Computed values

* InCu₇O₄ (space group P2/m, No. 10), +3% (100) biaxial strain: PBE+U hole mass (harmonic mean over directions) 0.859 m_e
* HfZrN₂ (space group P4/mmm, No. 123), 6 GPa: DFT-PBE density of states within about 0.2 eV of the Fermi level 0.301 states/eV per atom, mean Fermi velocity 10.28 10⁵ m/s